Calculated properties

Crystal; Case; Method; Remark; log10 k∞ (s⁻¹), upper bound, 200 °C; log10 k∞ (s⁻¹), upper bound, 300 °C; log10 k∞ (s⁻¹), upper bound, 400 °C
gas-phase reaction Bi(NCO)3 → Bi(NCO)2 + NCO; -; a collision-limit estimate on r2SCAN-D4//PBE0-D3(BJ); not checked against measurements; -12.7; -7.2; -3.3
gas-phase reaction Ni(C2H4)(CO)3 → Ni(C2H4)(CO)2 + CO; -; a collision-limit estimate on r2SCAN-D4//PBE0-D3(BJ); not checked against measurements; 6.9; 8.7; 10.0
gas-phase reaction TaCl4(OEt) → TaCl3(OEt) + Cl; -; a collision-limit estimate on r2SCAN-D4//PBE0-D3(BJ); not checked against measurements; -25.8; -18.3; -13.1
the gas-phase reaction SnCl2(NH2)2 → SnCl2(NH2) + NH2; -; a collision-limit estimate on r2SCAN-D4//PBE0-D3(BJ); not checked against measurements; -11.6; -6.4; -2.7
gas-phase reaction GeCl(OH)3 → Ge(OH)3 + Cl; -; a collision-limit estimate on ωB97M-V//PBE0-D3(BJ); not checked against measurements; -27.0; -19.3; -13.9
gas-phase reaction GaCl2(OMe) → GaCl(OMe) + Cl; -; a collision-limit estimate on ωB97M(2)//PBE0-D3(BJ); not checked against measurements; -28.3; -20.4; -14.9
gas-phase reaction Ir(acnac)3 → Ir(acnac)2 + acnac; acnac: 4-methylamino-3-penten-2-onato; a collision-limit estimate on PBE0-D3(BJ); not checked against measurements; -11.6; -5.8; -1.7
gas-phase reaction Zn(dmp)2 → Zn(dmp) + dmp; dmp: 3-dimethylaminopropyl; a collision-limit estimate on r2SCAN-D4//PBE0-D3(BJ); not checked against measurements; -11.1; -5.3; -1.2
gas-phase reaction Si(NH2)2(NMe2)2 → Si(NH2)(NMe2)2 + NH2; -; a collision-limit estimate on ωB97M(2)//PBE0-D3(BJ); not checked against measurements; -32.1; -23.0; -16.7
gas-phase reaction Te(nPr)2 → Te(nPr) + nPr; -; a collision-limit estimate on PBE0-D3(BJ); not checked against measurements; -3.1; 1.0; 3.9
gas-phase reaction ZrF3Cl → ZrF2Cl + F; -; a collision-limit estimate on PBE0-D3(BJ); not checked against measurements; -52.2; -40.1; -31.6
gas-phase reaction IrI3 → IrI2 + I; -; a collision-limit estimate on PBE0-D3(BJ); "not checked against measurements; a ground state's spin is unsure; spin-orbit coupling is treated only roughly"; -3.7; -0.4; 1.9
gas-phase reaction InMe2Et → InMeEt + Me; -; a collision-limit estimate on r2SCAN-D4//PBE0-D3(BJ); not checked against measurements; -8.4; -3.8; -0.6
the gas-phase reaction HfI(NMe2)3 → HfI(NMe2)2 + NMe2; -; a collision-limit estimate on CCSD(T)//PBE0-D3(BJ); not checked against measurements; -25.3; -17.3; -11.7
gas-phase reaction TiCl(NH2)3 → Ti(NH2)3 + Cl; -; a collision-limit estimate on r2SCAN-D4//PBE0-D3(BJ); not checked against measurements; -33.6; -24.7; -18.5
gas-phase reaction Ag(NEt2) → Ag + NEt2; -; a collision-limit estimate on r2SCAN-D4//PBE0-D3(BJ); not checked against measurements; 2.8; 5.2; 6.8
gas-phase reaction GaH2(OEt) → GaH2 + OEt; -; a collision-limit estimate on ωB97M(2)//PBE0-D3(BJ); not checked against measurements; -25.5; -17.8; -12.4
gas-phase reaction In(iBu)3 → In(iBu)2 + iBu; -; a collision-limit estimate on ωB97M(2)//PBE0-D3(BJ); not checked against measurements; -7.7; -2.7; 0.9
gas-phase reaction Ge(iPr-amd)2 → Ge(iPr-amd) + iPr-amd; iPr-amd: N,N'-diisopropylacetamidinato; a collision-limit estimate on ωB97M(2)//PBE0-D3(BJ); not checked against measurements; -11.0; -5.2; -1.1
the gas-phase reaction AlCpMe2 → AlMe2 + Cp; -; a collision-limit estimate on ωB97M(2)//PBE0-D3(BJ); not checked against measurements; -18.3; -11.7; -7.1
gas-phase reaction ReCp(CO)2(thf) → ReCp(CO)2 + THF; thf: tetrahydrofuran; a collision-limit estimate on r2SCAN-D4//PBE0-D3(BJ); not checked against measurements; 4.9; 7.4; 9.1
gas-phase reaction [Mg(SH)2]2 → 2 Mg(SH)2; -; a collision-limit estimate on CCSD(T)//PBE0-D3(BJ); not checked against measurements; -1.0; 2.4; 4.8
the gas-phase reaction Pd(allyl)(hfac) → Pd(allyl) + hfac; hfac: hexafluoroacetylacetonato; a collision-limit estimate on r2SCAN-D4//PBE0-D3(BJ); not checked against measurements; -26.4; -18.0; -12.1
gas-phase reaction Al(iPr)3 → Al(iPr)2 + iPr; -; a collision-limit estimate on ωB97M(2)//PBE0-D3(BJ); not checked against measurements; -13.5; -7.7; -3.6